{"formula": "wurtzite AlN", "sg": "P63mc", "case": "interstitial Fe, charge +1, 3 unpaired electrons", "xc": "HSE06", "d(Fe–Al) for the 4th–6th nearest Al atoms [angstrom]": 2.44, "bond-stretching force constant k between Fe and its 4th through 6th closest Al atoms [eV/Å²]": 4.7}